First-principles data

At the r²SCAN level, an O atom (bonded to 1 In, 1 Ga and 1 Zn; 2.84 Å from the defect) at an O vacancy holding one H (charge +1; as H on metal; the missing O was bonded to 2 In, 1 Ga and 1 Zn; nearest metals Ga at 2.0 Å, In at 2.3 Å, In at 2.5 Å, Zn at 2.5 Å and In at 3.4 Å) in amorphous oxide with a metal composition of In:Ga:Zn = 5:1:3 (remark: not checked against measurements; a learned potential made the glass; without the cell's charged background, about 0.2 eV higher per unit of positive charge; with the core hole its sign may differ) shows an O 1s BE shift (initial state only) vs. mean O BE of the defect-free film of 0.15 eV and an initial-state O 1s core-level shift (CLS) from the same atom's binding energy in the pristine structure of 0.14 eV.